DFT results

AM05 gives B5PAs3Sb [R3m] a calculated smallest direct gap of 1.503 eV.
mBEEF predicts that KCaSb [P63/mmc] (same cell size and shape as KSrSb) has a calculated smallest direct gap of 1.097 eV.